DFT results

According to r²SCAN+rVV10, the etch step (*Si)2(*SiH)SiF + HF(g) + H2O(g) → (*Si)2SiF2 + *SiH2 + H2O(g) (HF breaking the Si-Si dimer bond, with H2O as the proton's relay; doped with As; As in place of a subsurface Si, two bonds from the site) on Si(100)-(2×1), with one H on each dimer atom (1.18 nm² cell) (remark: a state is metallic, and so sensitive to the k-mesh; the saddle covers only part of the step) has a Si-F distance at the transition state (a bond that the reaction forms) of 1.67 Å, a O-H distance at the transition state (a bond that the reaction forms) of 1.01 Å, a Si-H distance at the transition state (a bond that the reaction forms) of 2.08 Å, a scissile F–H bond length in the transition structure of 1.53 Å, a scissile O–H bond length in the transition structure of 1.05 Å and a TS bond distance of the Si–Si bond cleaved in the reaction of 3.26 Å.
According to r²SCAN+rVV10, the etch step (*CH2)2(*O)SiF + HF(g) + HF(g) → (*CH2)(*O)SiF2 + *CH3 + HF(g) (HF breaking the Si-C back bond, with a second HF as the proton's relay; CH2 in place of two of the site's O neighbours) on α-cristobalite SiO2(101) with 4.9 single Si-OH groups per nm² (surface unit cell of 1.63 nm²) has a r(Si-F) at the TS, bond formed of 1.91 Å, a r(F-H) at the TS, bond formed of 1.06 Å, a r(C-H) at the TS, bond formed of 1.26 Å, a F–H distance at the saddle point, shorter of two bonds broken by the reaction of 1.25 Å, a F-H interatomic distance at the saddle point, longer of two bonds the reaction breaks of 1.34 Å and a r(Si-C) at the TS, bond broken of 1.98 Å.
At the r²SCAN+rVV10 level, the etch step (*N)2(*NH)SiBr + HF(g) → (*N)2(*NH)SiF + HBr(g) (HF replacing Br) on β-Si3N4(0001) with 6.0 NH2 and 6.0 NH per nm² (1.50 nm² cell) shows a Si-F distance at the transition state (a bond that the reaction forms) of 2.73 Å, a Br-H distance at the transition state (a bond that the reaction forms) of 1.97 Å, a scissile F–H bond length in the transition structure of 0.98 Å and a scissile Si–Br bond length in the transition structure of 3.88 Å.